F-terminated Si(100)-(2×1) (one F per dimer atom), etch step (*Si)2(*SiF)SiF → the surface without it + SiF2(g) (SiF2 leaving, with its neighbour's F; biaxially strained by +2%), periodic slab with a lateral area of 1.23 nm²; rev-vdW-DF2//r2SCAN+rVV10 (remark: r2SCAN+rVV10 missed its lab check on barriers; for the first to leave a perfect terrace); activation energy 4.27 eV; reverse energy barrier ΔE‡ relative to an intermediate 0.45 eV; overall energy barrier (largest increase from any state to a subsequent one, including desorption) 4.62 eV
Sc-substituted GaN (P63mc, Ga-site dopant fraction 6.25%, dopant concentration 2.7×10²¹ cm⁻³), neutral dopants in a periodic supercell, undoped r2SCAN lattice parameters; r2SCAN (remark: not checked against measurements); average relative lattice constant change expected on relaxing the supercell 0.534 %; c-axis lattice strain upon cell relaxation 0.394 %; relative change in lattice parameter perpendicular to c at zero stress 0.604 %; linear lattice strain per unit dopant concentration 1.94 Å³; calculated bandgap shift caused solely by the dopants' lattice strain -0.101 eV
Ti diffusion along the coincidence interface of Mo(110) with Si-terminated 3C-SiC(111), matched at 6:5 surface cells, rotated by 19.5°, SiC strained by 2.3% and 0.2%; r2SCAN (remark: this method missed its lab check; an idealized interface); substitutional Ti energy relative to the most stable Ti site there 0.00 eV; energy of interstitial or interstitialcy Ti above the most favourable Ti configuration there 1.81 eV
gas-phase reaction Mo(MeCp)(CO)2(NO) + Si(NH2)4 → Mo(NHSi(NH2)3)(CO)2(NO) + MeCpH, second reactant: a molecular model of an amino group; surface modeled: silicon nitride; MeCpH: 1-methylcyclopentadiene; transition-state theory with Eckart tunneling on r2SCAN-D4//ωB97X-D3(BJ) (ωB97X-V for some structures) (remark: not checked against measurements; another of the model's groups binds in the highest saddle, which may lie too low); common logarithm of the high-pressure limiting rate coefficient in cm³ molecule⁻¹ s⁻¹ at 100 °C -26.6; common logarithm of the high-pressure limiting rate coefficient in cm³ molecule⁻¹ s⁻¹ at 200 °C -24.4; common logarithm of the high-pressure limiting rate coefficient in cm³ molecule⁻¹ s⁻¹ at 300 °C -23.0; common logarithm of the high-pressure limiting rate coefficient in cm³ molecule⁻¹ s⁻¹ at 400 °C -21.9